## NaCu2VS4 (sodium copper vanadium sulfide) in P-42m, -1.2% strain applied along the [110] axis
DFT (LDA) results
average electron effective mass: 2.57 m₀

## PbTl2F2I4 in I4/mmm
mBJ results
average electron effective mass: 0.52 m₀

## AgCd2GaS4 in Pmn21, -4.5% biaxial strain in the (001) plane
GLLB-SC results
average electron effective mass: 0.17 m₀

## C14H14N4O6 in P-1
GLLB-SC results
average electron effective mass: 5.02 m₀

## Sc2S2Se in Immm
WC results
average electron effective mass: 0.45 m₀

## Mg2Pb3GeSn2S8 in C2/m
DFT-r2SCAN results
remark: doubtful: the gap is so narrow that the bands may be inverted
average electron effective mass: 0.17 m₀

## TaCoSi (tantalum cobalt silicide) in F-43m
DFT-r2SCAN results
average electron effective mass: 1.49 m₀

## Os-In compound OsIn3 in P42/mnm
rSCAN results
average electron effective mass: 0.56 m₀

## NaIrS2 (sodium iridium sulfide) in P-3m1
DFT (LDA) results
average electron effective mass: 0.36 m₀

## BSc3N4 in Imm2
DFT-r2SCAN results
average electron effective mass: 0.44 m₀

## orthorhombic tridymite (silicon dioxide) in C2221, sheared by +3.6% between the [001] and [100] axes
DFT-PBEsol results
average electron effective mass: 0.55 m₀
observed: SiO2 (amorphous): electron mass = 0.5 m_e (film, tunnelling effective mass, thermally grown thin oxide, Fowler-Nordheim tunnelling)

## CS14 in R-3m, 0.5 GPa
r2SCAN+rVV10 results
average electron effective mass: 0.60 m₀

## LiLuCl4 (lithium lutetium chloride) in I41/a, (100) plane strained biaxially by +2.4%, remaining dimensions unchanged
DFT-PBEsol results
average electron effective mass: 1.72 m₀

## Hf2Pt2S3Se5 in P3m1
HLE17 results
average electron effective mass: 0.66 m₀

## PbCd2HgSe4 (lead cadmium mercury selenide) in Ama2
DFT-PBEsol results
average electron effective mass: 0.33 m₀

## B2S2O9 in C2, +1% biaxial strain in the (001) plane
r2SCAN+rVV10 results
average electron effective mass: 0.61 m₀

## C7H5Br2NO2 in P-1, 3 GPa
r2SCAN+D3(BJ)-ATM results
remark: doubtful
average electron effective mass: 4.93 m₀

## PbH3Br in Cmc21, 5 GPa
r2SCAN-L results
average electron effective mass: 0.30 m₀

## magnesium metatitanate in Cmcm, cell parameters taken from MgSiO3
TPSS results
average electron effective mass: 0.92 m₀

## MgSiO3 post-perovskite in Cmcm, +2.4% uniaxial strain along [100]
r2SCAN+D3(BJ) results
average electron effective mass: 0.39 m₀

## GaAl3S4F4 in P3m1
rVV10 results
average electron effective mass: 0.34 m₀

## AgCuAsO3 in Pc
BEEF-vdW results
average electron effective mass: 2.11 m₀

## Na3TeF in Pm-3m, +1% equibiaxial strain in (001)
revTPSS results
average electron effective mass: 0.24 m₀

## Hf3Br2Cl4 in P3m1, -2.25% biaxial strain in the (0001) plane
HSE06+D3 results
average electron effective mass: 0.51 m₀

## C12H8AuN5O3 in C2
HISS results
average electron effective mass: 2.98 m₀

## chalcopyrite AgAlS2 in I-42d, +1.5% shear strain between [110] and [001]
DFT-PBEsol results
average electron effective mass: 0.21 m₀

## SnPbCd2Br4I4 in P-1, +1.5% biaxial strain in the (100) plane
r2SCAN+rVV10+SOC results
average electron effective mass: 0.63 m₀

## C23H12F3NO6S4 in P-1, 2 GPa
DFT (LDA) results
remark: doubtful: the cell isn't fully relaxed
average electron effective mass: 3.02 m₀

## carbon diselenide in Pbcn
PBEsol+D3 results
remark: doubtful
average electron effective mass: 1.44 m₀

## C8H4N2Se2 in P21/c, cell parameters taken from C8H4N2S2
HSE06+D3 results
remark: doubtful
average electron effective mass: 5.42 m₀

## CsLaSn2O6 in P4/mmm, -1% uniaxial strain along [001]
DFT-PBEsol results
average electron effective mass: 0.18 m₀

## GaIn3Ca2B4O14 in R3
DFT-r2SCAN results
average electron effective mass: 0.66 m₀